Simulation summary

CH3Cl(ads) → CH3(ads) + Cl(ads) on HfSi(210) (Si termination, b < c < a setting) by RPBE//rev-vdW-DF2 → reaction barrier measured from the adsorbed reactant 0.83 eV, apparent activation energy relative to the gas-phase reactant 0.59 eV
reaction BN(C(CH3)(NCH(CH3)2))(CH(CH3)2)* → iPr-amd* + B* on Cu(111), iPr-amd: N,N'-diisopropylacetamidinate by rev-vdW-DF2 (remark: this method missed its lab check) → reaction barrier measured from the adsorbed reactant 2.14 eV
CH3C(O)2CHC(CH2)O* dissociation to CH3C(O)2CHC(CH)O* + H* at the (110) surface of molybdenum by r2SCAN+rVV10//rev-vdW-DF2 (remark: the same calculation in rev-vdW-DF2 missed its lab check) → reaction barrier measured from the adsorbed reactant 0.77 eV
dissociation of CO2* into CO* and O* on the Si-terminated (112) surface of tetragonal MoSi2 precovered with 12.1 O atoms/nm², slab cell with a surface area of 1.24 nm² by r2SCAN+rVV10//rev-vdW-DF2 (remark: the same calculation in rev-vdW-DF2 missed its lab check on clean surfaces' barriers; the surface itself rearranges; the layer has a lower arrangement that the search missed; the barrier may be too high, as the path starts above the reactants' lowest state; the layer rearranges into a higher form than its reference, and a lower one may exist; may include a further rebuilding of the surface) → reaction barrier measured from the adsorbed reactant 0.97 eV
reaction cyclo[CCHCHCHCH]* → CHCHCHCHC* on Si-terminated ZrSi2(021) (axes c < a < b) by r2SCAN+rVV10//rev-vdW-DF2 (remark: the same calculation in rev-vdW-DF2 missed its lab check) → reaction barrier measured from the adsorbed reactant 1.01 eV
AlHF* dissociation to AlF* + H* at the (110) surface of tungsten by RPBE//rev-vdW-DF2 → reaction barrier measured from the adsorbed reactant 0.07 eV
splitting of SiHOC(CH3)(CHC(CH3)(O))* on Ru(10-11) into co-product adsorbates acetylacetonate (acac*) and SiH*, acac: acetylacetonate by RPBE//rev-vdW-DF2 → reaction barrier measured from the adsorbed reactant 0.35 eV
CN_ads → C_ads + N_ads on Rh(111) (C precoverage = 4.0 nm⁻²), slab cell with a surface area of 1.01 nm² by r2SCAN+rVV10//rev-vdW-DF2 (remark: the same calculation in rev-vdW-DF2 missed its lab check on clean surfaces' barriers; the layer rearranges into a higher form than its reference, and a lower one may exist; the slab's lower magnetic state isn't used) → reaction barrier measured from the adsorbed reactant 1.92 eV
surface step SiHI2(ads) → SiHI(ads) + I(ads) on CsCl-structured RuSi(110) with mixed Ru/Si termination by r2SCAN+rVV10//rev-vdW-DF2 (remark: the same calculation in rev-vdW-DF2 missed its lab check) → reaction barrier measured from the adsorbed reactant 0.38 eV
the reaction Ta(CH3)2(NH3)Cl2* → Ta(CH3)(NH3)Cl2* + CH3* on N-terminated ε-TaN(10-11) by RPBE//rev-vdW-DF2 → reaction barrier measured from the adsorbed reactant 0.53 eV
the reaction N2H4* → NH2NH* + H* on Ir(111) precovered with 3.9 NH per nm², 1.03 nm² cell by rev-vdW-DF2 (remark: this method missed its lab check on clean surfaces' barriers; the layer has a lower arrangement that the search missed; the search may have missed a lower arrangement of the layer) → reaction barrier measured from the adsorbed reactant 0.71 eV, E_a of the reverse step, with the products adsorbed apart as the reference 0.62 eV, transition-state energy relative to that on the clean surface, both referenced to the gas phase 0.51 eV
SiHI2(ads) → SiI2(ads) + H(ads) on TiSi(210) (Si termination, b < c < a setting) by r2SCAN+rVV10//rev-vdW-DF2 (remark: the same calculation in rev-vdW-DF2 missed its lab check; a bond is so stretched that an adsorbate may be little more than its pieces; the barrier may be far too high, as the path may not begin at the reactant's lowest pose) → reaction barrier measured from the adsorbed reactant 0.46 eV
elementary step MoOCl* + * → MoO* + Cl* on Mo3Si(110) with Si termination by rev-vdW-DF2 (remark: this method missed its lab check) → reaction barrier measured from the adsorbed reactant 0.87 eV
the reaction SiHCl* → SiCl* + H* on Si-terminated tetragonal WSi2(112) by r2SCAN+rVV10//rev-vdW-DF2 (remark: the same calculation in rev-vdW-DF2 missed its lab check; the barrier may be too low, as DFT didn't follow the whole path) → reaction barrier measured from the adsorbed reactant 0.67 eV
elementary step SiH3N(CH3)2* + * → N(CH3)2* + SiH3* on Si-terminated Mo5Si3(110) by rev-vdW-DF2 (remark: this method missed its lab check; further bonds break past the saddle) → reaction barrier measured from the adsorbed reactant 0.52 eV, apparent activation energy relative to the gas-phase reactant -0.98 eV
the reaction Ni(acac)2* → Ni(CH3C(O)CC(CH3)O)(acac)* + H* on Al/Ni-terminated NiAl(110) precovered with 1.8 acac per nm², 1.64 nm² cell, acac: acetylacetonate by optB88-vdW//rev-vdW-DF2 (remark: the same calculation in rev-vdW-DF2 missed its lab check on clean surfaces' barriers) → reaction barrier measured from the adsorbed reactant 1.29 eV, apparent activation energy relative to the gas-phase reactant -0.76 eV
elementary step Al(C2H5)Cl* + * → AlCl* + C2H5* on Al-terminated Al3Ti(110) by rev-vdW-DF2 (remark: this method missed its lab check; the top lies below the separated reactants or products) → reaction barrier measured from the adsorbed reactant 0.40 eV
reaction B2* → 2 B* on Al-terminated θ-CuAl2(001) by RPBE//rev-vdW-DF2 (remark: the saddle has no imaginary mode on a rigid slab; the surface itself rearranges; the barrier may be too low, as DFT didn't follow the whole path) → reaction barrier measured from the adsorbed reactant 1.02 eV
breakdown of Ti(HI)(NH) already adsorbed on N/Ti-terminated TiN(100) into Ti(NH)* and HI* by optB88-vdW//rev-vdW-DF2 (remark: the same calculation in rev-vdW-DF2 missed its lab check; the top lies below the separated reactants or products) → reaction barrier measured from the adsorbed reactant 0.42 eV
HCl* → Cl* + H* on Al-terminated γ-TiAl(110) by optB88-vdW//rev-vdW-DF2 (remark: the same calculation in rev-vdW-DF2 missed its lab check) → reaction barrier measured from the adsorbed reactant 0.09 eV, apparent activation energy relative to the gas-phase reactant -0.19 eV
decomposition of chemisorbed or physisorbed CH3CH2CH2C to surface-bound CH3CH2CHC and H on Al/Sc-terminated Al3Sc(111) by rev-vdW-DF2 (remark: this method missed its lab check) → reaction barrier measured from the adsorbed reactant 0.54 eV
elementary step SiH2* + * → SiH* + H* on TaSi2(10-12) with Si termination by r2SCAN+rVV10//rev-vdW-DF2 (remark: the same calculation in rev-vdW-DF2 missed its lab check) → reaction barrier measured from the adsorbed reactant 0.03 eV
elementary step CH3NH* → CH2NH* + H* on the Si-terminated (011) surface of PtSi (axes b < a < c) by optB88-vdW//rev-vdW-DF2 (remark: the same calculation in rev-vdW-DF2 missed its lab check) → reaction barrier measured from the adsorbed reactant 0.90 eV
SiHBr2* dissociation to SiBr2* and H* on C54-phase TiSi2(131) with mixed Si/Ti termination (indexed with a < b < c) by RPBE//rev-vdW-DF2 (remark: a reactant or product has no intact minimum) → reaction barrier measured from the adsorbed reactant 0.63 eV
the reaction SiFI3* → SiFI2* + I* on Co/Si-terminated CoSi(100) by optB88-vdW//rev-vdW-DF2 (remark: the same calculation in rev-vdW-DF2 missed its lab check; the barrier may be too low, as DFT didn't follow the whole path) → reaction barrier measured from the adsorbed reactant 0.11 eV, apparent activation energy relative to the gas-phase reactant -2.74 eV
Ni(CO)3* → Ni(CO)2* + CO* over Ni-terminated δ-Ni2Si (100) (b < a < c) by optB88-vdW//rev-vdW-DF2 (remark: the same calculation in rev-vdW-DF2 missed its lab check) → reaction barrier measured from the adsorbed reactant 0.33 eV